Computed values

ZnMoO₄ in I-4 was studied in r²SCAN, where its magnetic moment per atom equals 0.00 μB/atom.